Relaxed structures from a DFT study of Ru on Pt's site at the 1/2⟨110⟩ 60° dislocation in Pt (Fm-3m)

They can include metastable forms and reference structures, such as a clean host or a free molecule. Learned potentials proposed many of the starting structures, and made any amorphous part.

The defect in the dipole's cell (Pt629Ru), relaxed in PBEsol with the first 426 atoms held:
630
Lattice="42.2779 0 -0.6929 1.1936 27.1104 0.6847 0 0 8.3149" pbc="T T T"
Pt 24.826 0.915 -0.37
Pt 19.886 1.14 -0.294
Pt 26.504 3.087 -0.287
Pt 14.929 1.365 -0.198
Pt 28.166 5.28 -0.194
Pt 23.306 5.441 -0.23
Pt 25.012 7.633 -0.173
Pt 39.349 7.726 -0.17
Pt 31.406 2.979 -0.138
Pt 41.211 3.319 -0.053
Pt 33.006 5.25 -0.098
Pt 37.839 5.403 -0.083
Pt 29.799 7.508 -0.136
Pt 34.577 7.553 -0.115
Pt 26.667 9.852 -0.117
Pt 36.293 3.096 -0.031
Pt 23.578 12.271 -0.046
Pt 20.491 14.74 0.061
Pt 22.11 16.962 0.119
Pt 6.497 8.136 0.16
Pt 23.827 19.183 0.162
Pt 19.104 19.406 0.208
Pt 20.867 21.591 0.25
Pt 3.283 10.302 0.276
Pt 22.611 23.738 0.27
Pt 24.325 25.874 0.278
Pt 1.832 7.935 0.397
Pt 19.376 26.111 0.375
Pt 3.902 3.552 0.641
Pt 0.425 5.613 0.55
Pt 2.385 1.282 0.67
Pt 5.384 5.79 0.67
Pt 7.409 1.505 0.841
Pt 27.291 0.828 1.023
Pt 22.359 1.022 1.047
Pt 17.409 1.259 1.143
Pt 24.053 3.176 1.091
Pt 12.444 1.446 1.191
Pt 28.954 3.017 1.151
Pt 19.124 3.394 1.151
Pt 9.064 3.68 1.159
Pt 30.59 5.237 1.244
Pt 25.738 5.352 1.16
Pt 20.866 5.542 1.173
Pt 15.929 5.752 1.247
Pt 27.405 7.556 1.227
Pt 22.625 7.728 1.214
Pt 41.734 7.829 1.162
Pt 33.849 3.011 1.324
Pt 14.135 3.605 1.255
Pt 35.419 5.313 1.308
Pt 40.266 5.507 1.277
Pt 10.762 5.854 1.346
Pt 32.19 7.507 1.269
Pt 36.963 7.631 1.253
Pt 17.899 7.949 1.26
Pt 13.284 8.148 1.343
Pt 24.306 9.941 1.27
Pt 19.616 10.17 1.302
Pt 25.925 12.167 1.324
Pt 42.171 1.156 1.377
Pt 38.747 3.204 1.353
Pt 8.763 8.133 1.436
Pt 14.958 10.408 1.369
Pt 21.236 12.392 1.36
Pt 16.558 12.638 1.411
Pt 22.828 14.614 1.423
Pt 2.049 26.11 1.411
Pt 7.009 26.345 1.436
Pt 10.299 10.499 1.458
Pt 11.866 12.784 1.473
Pt 18.149 14.861 1.467
Pt 13.451 15.044 1.499
Pt 8.742 15.061 1.545
Pt 19.773 17.083 1.526
Pt 15.062 17.283 1.539
Pt 10.327 17.362 1.539
Pt 7.154 19.589 1.536
Pt 3.893 21.74 1.505
Pt 8.726 21.892 1.52
Pt 5.439 24.047 1.453
Pt 5.625 10.413 1.583
Pt 7.17 12.741 1.56
Pt 4.032 14.919 1.631
Pt 5.595 17.263 1.58
Pt 21.477 19.298 1.577
Pt 16.719 19.502 1.596
Pt 11.931 19.631 1.558
Pt 23.322 21.483 1.603
Pt 13.566 21.857 1.617
Pt 25.098 23.625 1.606
Pt 10.327 24.161 1.561
Pt 4.186 8.041 1.68
Pt 0.937 10.184 1.742
Pt 2.468 12.557 1.679
Pt 18.426 21.693 1.653
Pt 20.14 23.853 1.695
Pt 15.229 24.049 1.711
Pt 21.849 25.993 1.715
Pt 11.971 26.372 1.709
Pt 16.908 26.219 1.792
Pt 2.878 5.714 1.933
Pt 1.406 3.435 2.005
Pt 4.893 1.414 2.082
Pt 6.46 3.672 2.175
Pt 24.826 0.915 2.402
Pt 19.886 1.14 2.478
Pt 9.943 1.492 2.474
Pt 26.504 3.087 2.484
Pt 21.594 3.28 2.498
Pt 23.306 5.441 2.541
Pt 14.929 1.365 2.573
Pt 31.406 2.979 2.634
Pt 16.637 3.508 2.587
Pt 28.166 5.28 2.577
Pt 18.411 5.65 2.59
Pt 8.079 5.824 2.644
Pt 29.799 7.508 2.636
Pt 25.012 7.633 2.599
Pt 39.349 7.726 2.602
Pt 20.252 7.835 2.617
Pt 36.293 3.096 2.741
Pt 41.211 3.319 2.719
Pt 11.615 3.668 2.662
Pt 33.006 5.25 2.674
Pt 37.839 5.403 2.688
Pt 13.394 5.828 2.683
Pt 34.577 7.553 2.657
Pt 15.576 8.061 2.684
Pt 26.667 9.852 2.654
Pt 21.955 10.049 2.667
Pt 17.285 10.295 2.717
Pt 23.578 12.271 2.726
Pt 11.017 8.177 2.773
Pt 12.629 10.482 2.798
Pt 18.898 12.518 2.77
Pt 14.214 12.732 2.826
Pt 20.491 14.74 2.833
Pt 2.986 23.939 2.84
Pt 4.534 26.236 2.789
Pt 6.497 8.136 2.932
Pt 7.97 10.47 2.898
Pt 9.519 12.784 2.899
Pt 15.803 14.967 2.87
Pt 11.096 15.078 2.904
Pt 22.11 16.962 2.891
Pt 17.423 17.193 2.923
Pt 7.96 17.331 2.938
Pt 12.695 17.344 2.923
Pt 23.827 19.183 2.934
Pt 4.767 19.512 2.939
Pt 9.541 19.634 2.925
Pt 6.312 21.83 2.886
Pt 11.142 21.902 2.95
Pt 7.883 24.131 2.87
Pt 9.486 26.403 2.935
Pt 3.283 10.302 3.048
Pt 4.817 12.664 3.001
Pt 6.387 15.004 2.968
Pt 19.104 19.406 2.98
Pt 14.325 19.58 2.967
Pt 20.867 21.591 3.021
Pt 15.994 21.783 3.035
Pt 22.611 23.738 3.042
Pt 12.779 24.121 3.044
Pt 24.325 25.874 3.05
Pt 17.681 23.958 3.103
Pt 19.376 26.111 3.147
Pt 1.832 7.935 3.169
Pt 14.443 26.308 3.173
Pt 0.425 5.613 3.322
Pt 2.385 1.282 3.441
Pt 3.902 3.552 3.412
Pt 5.385 5.79 3.442
Pt 7.409 1.505 3.613
Pt 27.291 0.828 3.794
Pt 22.359 1.022 3.818
Pt 17.409 1.259 3.915
Pt 28.954 3.017 3.923
Pt 24.053 3.176 3.863
Pt 19.124 3.394 3.923
Pt 9.064 3.68 3.931
Pt 25.738 5.352 3.931
Pt 20.866 5.543 3.944
Pt 41.734 7.829 3.933
Pt 12.444 1.446 3.963
Pt 14.135 3.605 4.027
Pt 30.59 5.237 4.016
Pt 40.266 5.507 4.048
Pt 15.929 5.752 4.018
Pt 32.19 7.507 4.04
Pt 27.405 7.556 3.998
Pt 36.963 7.631 4.025
Pt 22.625 7.728 3.986
Pt 17.9 7.949 4.032
Pt 24.306 9.941 4.042
Pt 42.171 1.156 4.149
Pt 33.849 3.011 4.096
Pt 38.747 3.204 4.125
Pt 35.419 5.313 4.079
Pt 10.763 5.854 4.118
Pt 13.284 8.148 4.114
Pt 19.616 10.17 4.074
Pt 14.958 10.408 4.14
Pt 25.925 12.167 4.095
Pt 21.236 12.392 4.132
Pt 8.763 8.133 4.208
Pt 10.299 10.499 4.23
Pt 16.558 12.638 4.183
Pt 11.866 12.784 4.245
Pt 22.828 14.614 4.195
Pt 18.149 14.861 4.239
Pt 5.439 24.047 4.225
Pt 2.049 26.11 4.182
Pt 7.009 26.345 4.208
Pt 7.17 12.741 4.331
Pt 13.451 15.044 4.271
Pt 8.742 15.061 4.316
Pt 19.773 17.083 4.298
Pt 15.062 17.283 4.311
Pt 10.327 17.362 4.311
Pt 21.477 19.298 4.349
Pt 7.153 19.589 4.308
Pt 11.931 19.631 4.33
Pt 3.893 21.74 4.277
Pt 8.726 21.892 4.292
Pt 10.327 24.161 4.332
Pt 5.625 10.413 4.355
Pt 2.468 12.557 4.45
Pt 4.032 14.919 4.403
Pt 5.595 17.263 4.352
Pt 16.719 19.502 4.367
Pt 23.322 21.483 4.375
Pt 18.426 21.693 4.425
Pt 13.566 21.857 4.389
Pt 25.097 23.625 4.377
Pt 4.186 8.041 4.452
Pt 0.937 10.184 4.514
Pt 20.14 23.853 4.467
Pt 15.229 24.049 4.482
Pt 21.849 25.992 4.487
Pt 11.971 26.372 4.48
Pt 16.908 26.219 4.564
Pt 2.878 5.714 4.705
Pt 1.406 3.435 4.777
Pt 4.894 1.414 4.854
Pt 6.46 3.672 4.947
Pt 24.826 0.915 5.174
Pt 19.886 1.14 5.25
Pt 9.943 1.492 5.246
Pt 14.929 1.365 5.345
Pt 26.504 3.087 5.256
Pt 21.594 3.28 5.27
Pt 28.166 5.28 5.349
Pt 23.306 5.441 5.313
Pt 31.406 2.979 5.406
Pt 16.638 3.508 5.359
Pt 11.615 3.668 5.433
Pt 33.006 5.25 5.445
Pt 18.412 5.65 5.362
Pt 8.079 5.824 5.416
Pt 29.799 7.508 5.408
Pt 25.012 7.633 5.37
Pt 34.577 7.553 5.428
Pt 39.349 7.726 5.373
Pt 20.252 7.835 5.389
Pt 26.667 9.852 5.426
Pt 21.955 10.049 5.439
Pt 36.293 3.096 5.513
Pt 41.211 3.319 5.491
Pt 37.839 5.403 5.46
Pt 13.394 5.828 5.455
Pt 15.576 8.061 5.456
Pt 11.017 8.177 5.545
Pt 17.285 10.295 5.489
Pt 23.578 12.271 5.498
Pt 18.898 12.518 5.542
Pt 12.629 10.482 5.569
Pt 14.214 12.732 5.597
Pt 20.491 14.74 5.604
Pt 15.803 14.967 5.641
Pt 2.986 23.939 5.612
Pt 7.883 24.131 5.642
Pt 4.534 26.236 5.56
Pt 6.497 8.136 5.703
Pt 7.97 10.47 5.67
Pt 9.519 12.784 5.67
Pt 6.387 15.004 5.739
Pt 11.096 15.078 5.675
Pt 22.11 16.962 5.663
Pt 17.423 17.193 5.695
Pt 7.96 17.331 5.71
Pt 12.695 17.344 5.695
Pt 23.827 19.183 5.705
Pt 4.767 19.512 5.711
Pt 9.541 19.634 5.697
Pt 14.325 19.58 5.739
Pt 6.312 21.83 5.658
Pt 11.142 21.902 5.722
Pt 9.486 26.403 5.706
Pt 3.283 10.302 5.819
Pt 4.817 12.664 5.772
Pt 19.104 19.406 5.751
Pt 20.867 21.591 5.793
Pt 15.994 21.783 5.807
Pt 22.61 23.738 5.813
Pt 12.779 24.121 5.815
Pt 24.325 25.874 5.822
Pt 1.832 7.935 5.94
Pt 17.68 23.958 5.875
Pt 19.376 26.111 5.919
Pt 14.443 26.308 5.944
Pt 0.425 5.613 6.093
Pt 2.385 1.282 6.213
Pt 3.902 3.552 6.184
Pt 5.385 5.79 6.213
Pt 7.409 1.505 6.384
Pt 27.291 0.828 6.566
Pt 22.359 1.022 6.59
Pt 24.053 3.176 6.634
Pt 17.409 1.259 6.687
Pt 12.444 1.446 6.735
Pt 28.954 3.017 6.695
Pt 19.124 3.394 6.695
Pt 9.064 3.68 6.702
Pt 25.738 5.352 6.703
Pt 20.866 5.543 6.716
Pt 41.734 7.829 6.705
Pt 14.135 3.605 6.798
Pt 30.59 5.237 6.788
Pt 40.266 5.507 6.82
Pt 15.929 5.752 6.79
Pt 32.19 7.507 6.812
Pt 27.405 7.556 6.77
Pt 36.963 7.631 6.797
Pt 22.625 7.728 6.758
Pt 17.9 7.949 6.803
Pt 24.306 9.941 6.814
Pt 19.616 10.17 6.846
Pt 42.171 1.156 6.921
Pt 33.849 3.011 6.867
Pt 38.747 3.204 6.897
Pt 35.419 5.313 6.851
Pt 10.762 5.854 6.889
Pt 13.284 8.148 6.886
Pt 14.958 10.408 6.912
Pt 25.925 12.167 6.867
Pt 21.236 12.392 6.904
Pt 8.763 8.133 6.98
Pt 10.299 10.499 7.002
Pt 16.558 12.638 6.954
Pt 11.866 12.784 7.017
Pt 22.828 14.614 6.966
Pt 18.149 14.861 7.011
Pt 13.451 15.044 7.042
Pt 3.893 21.74 7.048
Pt 5.439 24.047 6.996
Pt 2.049 26.11 6.954
Pt 7.009 26.345 6.979
Pt 5.625 10.413 7.126
Pt 7.17 12.741 7.103
Pt 8.742 15.061 7.088
Pt 19.773 17.083 7.07
Pt 5.595 17.263 7.123
Pt 15.062 17.283 7.083
Pt 10.327 17.362 7.083
Pt 21.477 19.298 7.12
Pt 16.719 19.502 7.139
Pt 7.153 19.589 7.08
Pt 11.931 19.631 7.101
Pt 23.322 21.483 7.147
Pt 8.726 21.892 7.063
Pt 25.097 23.625 7.149
Pt 10.327 24.161 7.104
Pt 4.186 8.041 7.224
Pt 2.468 12.557 7.222
Pt 4.032 14.919 7.174
Pt 18.426 21.693 7.196
Pt 13.566 21.857 7.16
Pt 20.14 23.853 7.239
Pt 0.937 10.184 7.286
Pt 15.229 24.049 7.254
Pt 21.849 25.992 7.259
Pt 16.908 26.219 7.336
Pt 11.971 26.372 7.252
Pt 1.406 3.435 7.549
Pt 2.878 5.714 7.477
Pt 4.893 1.414 7.625
Pt 6.46 3.672 7.718
Pt 9.943 1.492 8.018
Pt 21.594 3.28 8.042
Pt 16.637 3.508 8.131
Pt 18.411 5.65 8.134
Pt 11.615 3.668 8.205
Pt 8.079 5.824 8.187
Pt 13.393 5.828 8.227
Pt 20.252 7.835 8.16
Pt 15.576 8.061 8.227
Pt 21.955 10.049 8.211
Pt 11.017 8.177 8.317
Pt 17.285 10.295 8.261
Pt 12.629 10.482 8.341
Pt 18.898 12.518 8.314
Pt 4.533 26.236 8.332
Pt 7.97 10.47 8.442
Pt 14.214 12.732 8.369
Pt 9.519 12.784 8.442
Pt 15.803 14.967 8.413
Pt 11.096 15.078 8.447
Pt 6.312 21.83 8.429
Pt 2.986 23.939 8.384
Pt 7.883 24.131 8.414
Pt 4.817 12.664 8.544
Pt 6.387 15.004 8.511
Pt 17.423 17.193 8.467
Pt 7.96 17.331 8.482
Pt 12.695 17.344 8.467
Pt 4.767 19.512 8.483
Pt 9.541 19.634 8.468
Pt 14.325 19.58 8.511
Pt 11.142 21.902 8.493
Pt 9.485 26.403 8.478
Pt 15.994 21.783 8.578
Pt 17.68 23.958 8.647
Pt 12.779 24.121 8.587
Pt 14.443 26.308 8.716
Pt 29.762 0.766 -0.287
Pt 40.859 10.075 -0.265
Pt 42.397 12.442 -0.336
Pt 39.259 14.591 -0.262
Pt 36.135 9.884 -0.161
Pt 37.695 12.235 -0.212
Pt 31.404 9.778 -0.118
Pt 28.277 12.092 -0.078
Pt 32.988 12.082 -0.127
Pt 29.861 14.352 -0.056
Pt 34.557 14.413 -0.145
Pt 34.724 0.797 -0.013
Pt 39.685 1.034 0.012
Pt 25.168 14.496 0.009
Pt 31.426 16.636 -0.044
Pt 26.768 16.728 0.05
Pt 28.446 18.988 0.073
Pt 31.009 21.278 0.062
Pt 25.811 21.384 0.173
Pt 27.605 23.529 0.162
Pt 29.294 25.689 0.228
Pt 32.683 23.455 0.254
Pt 34.324 25.637 0.577
Pt 36.348 21.368 0.749
Pt 37.835 23.595 0.786
Pt 42.8 23.824 0.783
Pt 39.35 25.863 0.755
Pt 41.308 21.529 0.876
Pt 39.89 19.211 1.022
Pt 40.048 12.332 1.113
Pt 41.606 14.703 1.06
Pt 38.439 16.855 1.136
Pt 38.498 9.972 1.18
Pt 35.344 12.148 1.221
Pt 36.906 14.504 1.18
Pt 35.237 19.019 1.215
Pt 32.247 0.738 1.258
Pt 29.035 9.793 1.27
Pt 33.771 9.813 1.253
Pt 30.633 12.06 1.288
Pt 32.208 14.354 1.289
Pt 33.755 16.672 1.287
Pt 37.2 0.908 1.406
Pt 27.513 14.403 1.365
Pt 29.096 16.655 1.39
Pt 30.717 18.958 1.405
Pt 24.441 16.838 1.475
Pt 26.15 19.073 1.506
Pt 28.354 21.309 1.503
Pt 33.661 21.315 1.545
Pt 30.129 23.466 1.522
Pt 2.381 19.418 1.589
Pt 26.807 25.769 1.618
Pt 0.868 17.07 1.683
Pt 31.79 25.649 1.718
Pt 35.272 23.478 2.017
Pt 36.841 25.731 2.114
Pt 41.841 25.987 2.125
Pt 40.328 23.707 2.192
Pt 42.277 19.314 2.337
Pt 38.852 21.43 2.265
Pt 42.397 12.442 2.436
Pt 40.787 16.963 2.445
Pt 29.761 0.767 2.486
Pt 40.859 10.075 2.507
Pt 39.254 14.593 2.508
Pt 37.529 19.11 2.511
Pt 36.136 9.884 2.61
Pt 32.989 12.081 2.645
Pt 37.697 12.229 2.558
Pt 34.557 14.407 2.627
Pt 36.095 16.746 2.602
Pt 31.404 9.778 2.653
Pt 28.278 12.092 2.693
Pt 29.86 14.352 2.716
Pt 31.425 16.638 2.726
Pt 32.977 19.003 2.734
Pt 34.724 0.798 2.759
Pt 39.684 1.033 2.784
Pt 25.168 14.496 2.781
Pt 26.768 16.727 2.821
Pt 28.439 18.989 2.845
Pt 30.981 21.278 2.834
Pt 25.807 21.382 2.945
Pt 1.466 21.636 2.917
Pt 27.603 23.529 2.933
Pt 3.229 17.174 3.01
Pt 32.671 23.462 3.03
Pt 29.293 25.688 3
Pt 1.678 14.814 3.075
Pt 34.324 25.64 3.352
Pt 36.341 21.356 3.517
Pt 39.348 25.861 3.526
Pt 41.304 21.527 3.646
Pt 37.831 23.591 3.557
Pt 42.798 23.822 3.555
Pt 41.605 14.703 3.83
Pt 39.888 19.21 3.794
Pt 40.048 12.332 3.884
Pt 38.438 16.85 3.912
Pt 32.247 0.737 4.031
Pt 29.035 9.793 4.042
Pt 33.771 9.813 4.025
Pt 38.498 9.971 3.954
Pt 35.344 12.146 3.993
Pt 36.906 14.497 3.96
Pt 30.633 12.06 4.059
Pt 27.513 14.403 4.137
Pt 32.208 14.355 4.061
Pt 33.751 16.674 4.054
Pt 35.222 19.017 4.05
Pt 37.199 0.907 4.178
Pt 29.097 16.654 4.162
Pt 24.441 16.838 4.246
Pt 30.719 18.955 4.176
Pt 26.15 19.073 4.28
Pt 28.344 21.308 4.275
Pt 33.649 21.319 4.313
Pt 30.124 23.466 4.296
Pt 2.381 19.417 4.363
Pt 26.807 25.769 4.39
Pt 0.867 17.069 4.454
Pt 31.791 25.645 4.491
Pt 35.277 23.468 4.789
Pt 36.842 25.727 4.887
Pt 41.837 25.984 4.896
Pt 38.843 21.423 5.037
Pt 40.317 23.703 4.964
Pt 42.27 19.314 5.108
Pt 42.397 12.442 5.207
Pt 40.789 16.961 5.217
Pt 29.762 0.765 5.258
Pt 40.859 10.075 5.279
Pt 37.696 12.233 5.329
Pt 39.258 14.59 5.279
Pt 37.521 19.101 5.296
Pt 31.404 9.778 5.425
Pt 36.135 9.883 5.383
Pt 32.988 12.083 5.417
Pt 34.556 14.41 5.399
Pt 36.088 16.756 5.382
Pt 34.723 0.796 5.531
Pt 28.277 12.092 5.465
Pt 29.862 14.351 5.489
Pt 31.427 16.639 5.498
Pt 32.987 19.012 5.531
Pt 39.685 1.033 5.555
Pt 25.169 14.496 5.553
Pt 26.768 16.728 5.593
Pt 28.447 18.988 5.614
Pt 30.975 21.278 5.605
Pt 25.807 21.383 5.717
Pt 1.463 21.636 5.689
Pt 27.603 23.529 5.706
Pt 1.678 14.814 5.847
Pt 3.229 17.173 5.781
Pt 32.679 23.446 5.808
Pt 29.293 25.688 5.772
Pt 34.324 25.634 6.121
Pt 36.316 21.3 6.295
Pt 37.819 23.577 6.332
Pt 42.797 23.823 6.326
Pt 39.347 25.862 6.297
Pt 41.303 21.529 6.417
Pt 41.606 14.702 6.602
Pt 39.89 19.209 6.565
Pt 38.497 9.974 6.724
Pt 40.047 12.332 6.656
Pt 36.908 14.494 6.73
Pt 38.445 16.845 6.682
Pt 32.247 0.737 6.801
Pt 29.034 9.791 6.813
Pt 33.771 9.813 6.797
Pt 30.631 12.057 6.831
Pt 35.342 12.146 6.765
Pt 32.21 14.359 6.833
Pt 33.758 16.69 6.824
Ru 35.239 18.955 6.791
Pt 37.2 0.907 6.949
Pt 27.513 14.403 6.908
Pt 29.096 16.654 6.933
Pt 24.441 16.839 7.018
Pt 30.712 18.958 6.951
Pt 26.152 19.074 7.05
Pt 28.351 21.308 7.048
Pt 2.379 19.418 7.133
Pt 33.698 21.276 7.086
Pt 30.128 23.464 7.069
Pt 0.867 17.071 7.226
Pt 26.807 25.769 7.161
Pt 31.793 25.642 7.261
Pt 35.276 23.467 7.552
Pt 40.325 23.709 7.734
Pt 36.841 25.727 7.656
Pt 41.84 25.987 7.668
Pt 38.858 21.432 7.809
Pt 42.27 19.314 7.88
Pt 40.79 16.961 7.99
Pt 37.521 19.123 8.036
Pt 36.093 16.775 8.133
Pt 32.987 18.986 8.259
Pt 1.464 21.636 8.46
Pt 1.678 14.815 8.619
Pt 3.229 17.173 8.553
